DFT results

B3ON2F (P21/c) / DD-r2SCANH / theoretical band gap: 8.4 eV
sodium teflate (P4/n) / r2SCAN+rVV10 / net magnetic moment: 0.0 μB per atom
IrSiPo (P21/c), (1 0 0) surface plane / r²SCAN / ionization potential: 4.9 eV
NaLaSiO4 (Pnma) / r²SCAN / density: 4.15 g/cm³ / energy above competing phases: 5 meV/atom / cohesive energy: 6.15 eV/atom